[a mean-field microkinetic model on r²SCAN+rVV10//rev-vdW-DF2 (worse than guessing on published processes)] thermal Ir ALD process (precursor: Ir(C2H4)2(C5H5), reactant: NH3, substrate: Ir(211)), doses: 10 Pa for 2 s then 100 Pa for 10 s, with 5 s purges (remark: this model missed its lab check; every site acts as a step edge in the model; the precursor already loosens a ligand as it lands; the model has no sink for the precursor's carbon, so any that stays limits growth; no sign that the precursor is stable): highest temperature of the ALD window, scanned from 50 to 400 °C = 400 °C
[a mean-field microkinetic model on optB88-vdW//rev-vdW-DF2 (worse than guessing on published processes)] plasma-free ALD of Ru metal on Ru(0001) by successive pulses of Ru(CH2CHCHCH2)(CO)3, O2 and CH3OH, doses: 10 Pa for 2 s then 100 Pa for 10 s then 100 Pa for 10 s, with 5 s purges (remark: this model missed its lab check; the precursor already loosens a ligand as it lands; the model has no sink for the precursor's carbon, so any that stays limits growth; no sign that the precursor is stable): highest temperature of the ALD window, scanned from 50 to 400 °C = 400 °C